Calculated properties

Task: estimate the r2SCAN+rVV10 result for hexagonal FeInO3.
Answer: density 6.24 g cm⁻³, formation energy with respect to competing phases 16 meV/atom and E_coh 5.03 eV atom⁻¹

Q: What does DFT-r2SCAN give for tetragonal As16AuBe8Si4Sn3 [I-4]?
A: The density is 4.95 g cm⁻³, the formation energy with respect to competing phases is 60 meV/atom, the E_coh is 3.57 eV atom⁻¹ and the DOS at E_F is 0.19 per eV per atom.

Task: estimate the DFT-r2SCAN result for rhombohedral AlB6BiO18Sr6 [R-3].
Answer: density 4.68 g cm⁻³, formation energy with respect to competing phases -11 meV/atom and E_coh 6.21 eV atom⁻¹

Q: What does r2SCAN+U give for RaMn23F48 [P1]?
A: The density is 4.19 g cm⁻³.

Q: What does DFT-r2SCAN give for triclinic hafnium tin oxide (Hf3SnO8) [P1]?
A: The density is 9.29 g cm⁻³, the formation energy with respect to competing phases is 34 meV/atom and the E_coh is 7.04 eV atom⁻¹.

Task: estimate the r2SCAN+rVV10 result for wurtzite cadmium sulfide.
Answer: density 4.79 g cm⁻³ and E_coh 2.99 eV atom⁻¹
Experiment gives CdS (P63mc) a density of 4.83 g/cm³ (hexagonal, 293 K) and a cohesive energy of 2.84 eV per atom (heats of formation).

Task: estimate the r2SCAN+U result for monoclinic scandium titanium oxide (ScTi2O5) [Cc].
Answer: density 4.07 g cm⁻³ and formation energy with respect to competing phases 18 meV/atom

Q: What does DFT-r2SCAN give for orthorhombic magnesium gallium fluoride (MgGaF5) [C222_1]?
A: The density is 4.09 g cm⁻³, the formation energy with respect to competing phases is 17 meV/atom and the E_coh is 4.56 eV atom⁻¹.

Q: What does optB86b-vdW give for trigonal hafnium ditelluride (HfTe2) [P-3m1]?
A: The density is 8.05 g cm⁻³, the formation energy with respect to competing phases is -92 meV/atom and the DOS at E_F is 0.29 per eV per atom.

Task: estimate the r2SCANh result for tetragonal potassium copper indium sulfide (KCu7In8S16) [I-4].
Answer: density 4.48 g cm⁻³ and formation energy with respect to competing phases 54 meV/atom

Q: What does DFT-r2SCAN give for monoclinic praseodymium gadolinium gallium oxide (PrGd7Ga8O24) [Cm]?
A: The density is 8.03 g cm⁻³ and the formation energy with respect to competing phases is 24 meV/atom.

Q: What does DFT-r2SCAN give for GdCu9In2 [P4/mbm]?
A: The density is 9.15 g cm⁻³, the formation energy with respect to competing phases is 7 meV/atom, the E_coh is 3.81 eV atom⁻¹ and the DOS at E_F is 0.46 per eV per atom.

Q: What does DFT-r2SCAN give for Ti2TaAlC2 [P63/mmc]?
A: The density is 7.01 g cm⁻³, the formation energy with respect to competing phases is -12 meV/atom, the E_coh is 6.85 eV atom⁻¹ and the DOS at E_F is 0.38 per eV per atom.

Q: What does DFT-r2SCAN give for cubic lead hafnate?
A: The density is 10.21 g cm⁻³, the formation energy with respect to competing phases is 61 meV/atom and the E_coh is 6.26 eV atom⁻¹.

Q: What does DFT-r2SCAN give for orthorhombic SrAg2In5 intermetallic [Immm]?
A: The density is 7.24 g cm⁻³, the formation energy with respect to competing phases is 22 meV/atom, the E_coh is 2.70 eV atom⁻¹ and the DOS at E_F is 0.32 per eV per atom.

Q: What does r2SCAN+rVV10 give for tetragonal thorium germanide (Th2Ge) [I4/mcm]?
A: The density is 10.76 g cm⁻³, the formation energy with respect to competing phases is -8 meV/atom, the E_coh is 6.23 eV atom⁻¹ and the DOS at E_F is 0.59 per eV per atom.

Q: What does DFT-r2SCAN give for kesterite copper magnesium tin selenide?
A: The density is 5.07 g cm⁻³, the formation energy with respect to competing phases is 21 meV/atom and the E_coh is 3.47 eV atom⁻¹.
In the lab, Cu2MgSnSe4 (tetragonal, I-42m) shows a density of 5.188 g/cm³ (directly measured density).

Task: estimate the r2SCAN+rVV10 result for wurtzite-stannite Cu2MgSe4Si.
Answer: density 4.74 g cm⁻³, formation energy with respect to competing phases 21 meV/atom and E_coh 3.83 eV atom⁻¹
Measurements on it find a density of 4.676 g/cm³ (orthorhombic, single crystal, calculated from X-ray cell).

Q: What does PBE0 give for rhombohedral B16Ca7O48PbZr8 [R-3]?
A: The density is 3.89 g cm⁻³ and the formation energy with respect to competing phases is 11 meV/atom.

Q: What does r2SCAN+U give for orthorhombic strontium manganese titanium oxide (Sr2MnTiO5) [Ima2]?
A: The density is 4.82 g cm⁻³ and the formation energy with respect to competing phases is 42 meV/atom.

Task: estimate the DFT-r2SCAN result for triclinic sodium chromium oxide (Na4CrO4) [P-1].
Answer: density 2.85 g cm⁻³, formation energy with respect to competing phases -52 meV/atom and E_coh 4.04 eV atom⁻¹

Q: What does DFT-r2SCAN give for orthorhombic N8Nb7O24Sr16V [Amm2]?
A: The density is 5.26 g cm⁻³, the formation energy with respect to competing phases is 7 meV/atom and the E_coh is 5.97 eV atom⁻¹.

Task: estimate the DFT-r2SCAN result for rhombohedral As3CsHf2O12 [R-3c].
Answer: density 5.15 g cm⁻³, formation energy with respect to competing phases -43 meV/atom and E_coh 5.43 eV atom⁻¹

Q: What does DFT-r2SCAN give for NiPdGe2 [P21/m]?
A: The density is 8.74 g cm⁻³, the formation energy with respect to competing phases is 16 meV/atom, the E_coh is 4.45 eV atom⁻¹ and the DOS at E_F is 0.35 per eV per atom.